Computed values

InGaAsSb (P3m1) / PBE0 / volume 28.4 Å3/atom